Calculations on a bromine-on-tellurium substitution (Br_Te) (site 2 of 2) in Pt3Se4Te2 (space group R3) (1 in 8) with HSE06+D3(BJ) (remark: doubtful: it includes the strain energy of another functional's geometry) yield a substitution energy of 0.93 eV.